{"formula": "ordered BiSbSe1.5Te1.5", "case": "2D sheet", "xc": "LAK", "electron affinity [eV]": 4.6}
{"formula": "cubic perovskite strontium titanium trioxide", "case": "substitutional barium on the strontium site, 1/8 substitution", "xc": "r2SCAN", "lattice constant a [Å]": 3.924, "mean distance from the doped site to its 12 nearest neighbours [Å]": 2.808, "change in volume per atom [%]": 0.825}
{"formula": "tetragonal CaMgZn2Al", "sg": "I-4m2", "case": "neutral magnesium self-interstitial, cell size N_atoms = 25", "xc": "r2SCAN", "density of states within about 0.4 eV of the Fermi level [states/eV per atom]": 0.406}
{"formula": "monoclinic CuInGa3(010) slab", "sg": "P21/m", "case": "film 5.8 angstroms in thickness", "xc": "r2SCAN", "mean distance to the nearest neighbour [Å]": 2.523, "distance between the film's outermost nuclei [Å]": 4.387, "shortest distance between two atoms [Å]": 2.410}
{"formula": "orthorhombic SrAgAl2Si(010) slab", "sg": "Imm2", "case": "film 6.6 angstroms in thickness", "xc": "r2SCAN", "density of states within about 0.2 eV of the Fermi level [states/eV per atom]": 0.407}
{"formula": "YScIrNi", "sg": "F-43m", "xc": "MACE-MPA-0 (machine-learned potential)", "longitudinal speed of sound in a polycrystal [km/s]": 4.378, "transverse speed of sound in a polycrystal [km/s]": 2.110, "elastic Debye temperature [K]": 267.8}
{"formula": "monoclinic ordered In0.75Ga0.25P0.5Sb0.5", "sg": "Pm", "case": "neutral vacancy on the antimony sublattice (next to 1 Ga and 3 In), cell size N_atoms = 32", "xc": "mBEEF", "density of states within about 0.4 eV of the Fermi level [states/eV per atom]": 0.126}
{"formula": "orthorhombic MgCo6Zn6", "sg": "Immm", "case": "neutral vacancy on the cobalt sublattice (site 1 of 2), 26-atom supercell, elemental reference states", "xc": "PBEsol", "formation energy [eV]": 1.2}